Calculated properties

| Crystal | System | Functional | Remark | Energy change per molecule added on taking the packing density from 2.22 to 2.77 per nm² (negative if energy is released) [eV] |
|---|---|---|---|---|
| hydroxylated wurtzite ZnO(0001), with 5.6 bridging OH per nm² | ordered monolayer of the aminosilane C12H29NSi (O-H* + R-SiMe2(NMe2) → O-SiMe2R* + HNMe2, R = octyl) | r²SCAN+rVV10 on rev-vdW-DF2 geometries | not checked against measurements; the polar slab has an unscreened field; a small difference, which magnifies errors | -1.4 |